{"formula": "Al1 Cu4 Mg1", "sg": "F-43m", "xc": "rVV10", "density of states within about 0.2 eV of the Fermi level [states/eV per atom]": 0.472}
{"formula": "Ca1 Ga2 Li2 Sc1", "sg": "P-3m1", "case": "on the lattice of CaScCu2Ga2", "xc": "LDA", "density of states within about 0.2 eV of the Fermi level [states/eV per atom]": 0.615}
{"formula": "CuAl4Si", "sg": "R-3m", "case": "on the lattice of PtAl4Si", "xc": "PBEsol", "density of states within about 0.2 eV of the Fermi level [states/eV per atom]": 0.320}
{"formula": "Li2 Zn3", "sg": "P-3m1", "xc": "HSE06", "density of states within about 0.2 eV of the Fermi level [states/eV per atom]": 0.364}
{"formula": "Mo1 N5 Ta2 W2", "sg": "P3m1", "xc": "r2SCAN", "density of states within about 0.2 eV of the Fermi level [states/eV per atom]": 0.416}
{"formula": "Cu1 Ru2 Ta1", "sg": "Fm-3m", "case": "on the lattice of TaRu2Al", "xc": "r2SCAN", "density of states within about 0.2 eV of the Fermi level [states/eV per atom]": 1.321, "mean Fermi velocity [10⁵ m/s]": 2.869, "Drude plasma energy (mean over directions) [eV]": 5.330, "resistivity times mean free path, ρλ (mean over directions) [10⁻¹⁶ Ω m²]": 6.585}
{"formula": "Al1 Ga3 Sc2 Zn4", "sg": "C222", "case": "on the lattice of Y2Zn4AlGa3", "xc": "r2SCAN", "density of states within about 0.2 eV of the Fermi level [states/eV per atom]": 0.256}
{"formula": "Nb2Mn3Si", "sg": "R-3m", "xc": "HSE06", "density of states within about 0.2 eV of the Fermi level [states/eV per atom]": 0.430, "spin polarisation near the Fermi level [%]": 12.51, "largest spin moment on one atom [μB]": 3.756}
{"formula": "Ag1 Cu4 Zr1", "sg": "F-43m", "xc": "LDA", "density of states within about 0.2 eV of the Fermi level [states/eV per atom]": 0.547}
{"formula": "Cu1 Ge1 Zn2", "sg": "P6_3/mmc", "case": "on the lattice of IrZn2Ge", "xc": "PBEsol", "density of states within about 0.2 eV of the Fermi level [states/eV per atom]": 0.314}
{"formula": "As1 Cu1 Ge1 Te1", "sg": "R3m", "case": "on the lattice of CuSiAsTe", "xc": "r2SCAN", "density of states within about 0.2 eV of the Fermi level [states/eV per atom]": 0.249, "mean Fermi velocity [10⁵ m/s]": 4.613}
{"formula": "Lu1 Mg3", "sg": "Fm-3m", "xc": "PBEsol", "density of states within about 0.2 eV of the Fermi level [states/eV per atom]": 0.453, "mean Fermi velocity [10⁵ m/s]": 7.364}
{"formula": "BaAl3Si", "sg": "I4mm", "xc": "PBEsol+SOC", "density of states within about 0.2 eV of the Fermi level [states/eV per atom]": 0.371}
{"formula": "Mn1 Te4 Ti1", "sg": "P-3m1", "case": "at 1 GPa", "xc": "LDA", "density of states within about 0.2 eV of the Fermi level [states/eV per atom]": 0.654, "spin polarisation near the Fermi level [%]": -27.58, "largest spin moment on one atom [μB]": 2.791}
{"formula": "C2 Ta1 V1", "sg": "Pmmn", "xc": "rSCAN", "density of states within about 0.2 eV of the Fermi level [states/eV per atom]": 0.448}
{"formula": "B2 Co3 Y1", "sg": "P6/mmm", "case": "at 20 GPa", "xc": "HSEsol", "density of states within about 0.2 eV of the Fermi level [states/eV per atom]": 0.286}